First-principles data

r²SCAN run on a-InGaZnO4 model prepared by cooling at 3 K/ps, Ga atom (bonded to 4 O; 3.54 Å from the defect) at an O vacancy (charge 0; the missing O was bonded to 1 In, 1 Ga and 2 Zn; nearest metals Ga at 1.6 Å, Zn at 1.9 Å, Zn at 2.5 Å, In at 2.5 Å and Ga at 3.5 Å) (remark: not checked against measurements; a learned potential made the glass; with the core hole its sign may differ) finished: Ga 1s binding energy shift without final-state effects, relative to the Ga average in the defect-free film = -0.24 eV, initial-state chemical shift of the Ga 1s XPS binding energy from the same atom's defect-free value = 0.04 eV
r²SCAN run on am-Ga2O3, Ga atom (bonded to 4 O; 3.80 Å from the defect) at an O vacancy holding two H (charge +2; as one H on metal and a hydroxyl; the missing O was bonded to 3 Ga; nearest metals Ga at 1.8 Å, Ga at 1.8 Å, Ga at 2.6 Å, Ga at 3.1 Å and Ga at 3.5 Å) (remark: not checked against measurements; a learned potential made the glass; without the cell's charged background, about 0.2 eV higher per unit of positive charge; with the core hole its sign may differ) finished: Ga 1s binding energy shift without final-state effects, relative to the Ga average in the defect-free film = 0.15 eV, initial-state chemical shift of the Ga 1s XPS binding energy from the same atom's defect-free value = 0.24 eV